Crystal & Case & Theory & Remark & Result \\
\hline
ring-closed C(C(C)(CH$_2$))CHCHCCHCH adsorbed on ruthenium (10$\bar{1}$1) & - & rev-vdW-DF2 & this method missed its lab check & formation energy (against CH4(g) and H2(g)) 7.37 eV \\
an adlayer of atomic Cl on Si-terminated IrSi(011) (axes b < a < c) & 1.57 nm² cell & rev-vdW-DF2 & - & work function (0.6 per nm²) 5.17 eV; mean Bader charge per adsorbate (0.6 per nm²) -0.73 e; work function (2.5 per nm²) 5.69 eV; mean Bader charge per adsorbate (2.5 per nm²) -0.72 e; work function (5.1 per nm²) 6.01 eV; mean Bader charge per adsorbate (5.1 per nm²) -0.70 e \\
bare a-InGaZnO$_4$ surface & surface In atom (bonded to 5 O; 3.6 Å below the adsorbate-free surface's top heavy atom) beside reacted (3-dimethylaminopropyl)dimethylindium (split into C6H15InN (on O) and CH3 (on In)), surface concentration Γ = 0.86 nm⁻² & PBEsol ΔSCF on r2SCAN+rVV10 geometries & its lab check passed, but had no case like this; one small patch, and a learned potential made the glass; its calibration, in a metal, may not carry over; other products may be lower & core-level In 3d5/2 binding energy (from the vacuum level of the adsorbate-free surface, calibrated to one measured line) 450.18 eV \\
α-cristobalite SiO$_2$(101) slab terminated by single silanols at a coverage of 4.9 nm⁻² & reaction aniline → NHPh* + H* (by N-H scission, opening one of the surface's Si-O bonds), 1.63 nm² supercell, gas pressure 10 Pa & transition-state theory on ωB97M-V//r2SCAN+rVV10 & r2SCAN+rVV10 missed its lab check on sticking probabilities; with estimated vibrations & log10 of the rate constant of the reaction from the adsorbed state in s⁻¹ (250 °C) -7.8 \\